Simulation summary

At the PBE level, a neutral Ge antisite on the Pt site (GePt) (next to 2 Ge and 4 Si) in ordered PtGe0.5Si0.5 (space group Pmma) (periodic cell with 32 atoms) shows a density of states within about 0.4 eV of the Fermi energy of 0.307 states/eV per atom.